At the PBEsol level, cubic Cs3Sb in Fm-3m (-2.4% uniaxial strain along [110]) (remark: without LO-TO splitting) shows a highest optical phonon frequency at Γ of 76 cm^-1.
At the PBE level, Hf3ZrO8 in I-42m (+1.2% biaxial strain in the (100) plane) shows an effective mass of electrons of 1.12 m_e.
At the revPBE level, Ba3ZrHf2O9 in P4/mmm (+3% uniaxial strain along [001], other dimensions held) shows an effective mass of electrons of 0.50 m_e.
According to PBEsol, ordered Sn0.25Ge0.625Si0.125 in Ama2 has an energy relative to the ordered I-4 structure of 19.97 meV atom⁻¹.